WC predicts that TlAlF6 [R-3] has a hole effective mass mh* harmonically averaged over directions of 2.713 m₀. LAK predicts that Ga2Al3As4Sb [Imm2] has a hole effective mass mh* harmonically averaged over directions of 0.221 m₀. LAK gives AlAsSiS [P3m1, No. 156] (-0.5% biaxial strain in the (0001) plane) a hole effective mass mh* harmonically averaged over directions of 0.586 m₀ and a median optical excitation energy of 5.565 eV. rSCAN predicts that Ca2AuO2Cl [R-3m, No. 166] (-1% biaxial strain in the (0001) plane) (remark: doubtful) has a hole effective mass mh* harmonically averaged over directions of 7.745 m₀.